DFT results

| Formula | Space group | Method | Remark | Formation energy [eV/atom] |
|---|---|---|---|---|
| trigonal Al2Ge2Se2S3 | #156 | PET-OMat-S (machine-learned potential) | doubtful: it includes the strain energy of another functional's geometry | -0.56 |